{"compound": "ScIn2S4", "space_group": "No. 74", "system": "neutral Sc-on-In antisite defect (ScIn) (4-fold site), 28-atom simulation cell", "method": "r2SCAN+SOC", "average DOS within approximately ±0.4 eV of the Fermi level [states/eV per atom]": 0.387}
{"compound": "Sc3Te4", "space_group": "No. 55", "method": "OFR2", "average DOS within approximately ±0.4 eV of the Fermi level [states/eV per atom]": 0.408}
{"compound": "MgNb2Ir2", "space_group": "P4/mbm", "method": "DFT (PBEsol)", "average DOS within approximately ±0.4 eV of the Fermi level [states/eV per atom]": 0.632}
{"compound": "full-Heusler FeCo2Ge", "system": "Bi on the Co site (BiCo), substituted fraction x = 1/16", "method": "DFT (r2SCAN)", "average DOS within approximately ±0.4 eV of the Fermi level [states/eV per atom]": 0.437, "spin polarisation of the electronic states near the Fermi level [%]": -34.38, "net spin magnetic moment per cell [μB]": 47.76, "largest atomic spin magnetic moment [μB]": 3.174}
{"compound": "HfTi4NbN6", "space_group": "Pm", "system": "neutral B interstitial, 24-atom cell", "method": "DFT (PBEsol)", "average DOS within approximately ±0.4 eV of the Fermi level [states/eV per atom]": 0.388}
{"compound": "MoCrPt14", "space_group": "No. 123", "system": "neutral vacant Pt site (VPt) (site 2 of 5), 32-atom simulation cell", "method": "DFT (PBEsol)", "average DOS within approximately ±0.4 eV of the Fermi level [states/eV per atom]": 1.116, "spin polarisation of the electronic states near the Fermi level [%]": 15.08, "net spin magnetic moment per cell [μB]": 4.08, "largest atomic spin magnetic moment [μB]": 2.464}
{"compound": "Mo8Cr", "space_group": "No. 139", "method": "hybrid DFT (HSE06)", "average DOS within approximately ±0.4 eV of the Fermi level [states/eV per atom]": 0.468}
{"compound": "BaMg4In8", "space_group": "No. 12", "system": "neutral native Mg interstitial (Mg_i), 26-atom simulation cell", "method": "DFT (PBEsol)", "remark": "doubtful", "average DOS within approximately ±0.4 eV of the Fermi level [states/eV per atom]": 0.387}
{"compound": "L12 Pt3In", "system": "Hg on the In site (HgIn), substituted fraction x = 1/8", "method": "rev-vdW-DF2", "average DOS within approximately ±0.4 eV of the Fermi level [states/eV per atom]": 0.734}
{"compound": "Ti", "space_group": "P6/mmm", "system": "Li substituting for Ti (14-fold site), 11.1% Li", "method": "hybrid DFT (HSE06)", "average DOS within approximately ±0.4 eV of the Fermi level [states/eV per atom]": 0.746}
{"compound": "Ti2TaGe2", "space_group": "No. 127", "method": "DFT (LDA)", "average DOS within approximately ±0.4 eV of the Fermi level [states/eV per atom]": 0.518}
{"compound": "1T-SiTe2", "space_group": "P-3m1", "system": "I substituting for Te, 1 in 36", "method": "r2SCAN+D3(BJ)-ATM", "remark": "doubtful", "average DOS within approximately ±0.4 eV of the Fermi level [states/eV per atom]": 0.333}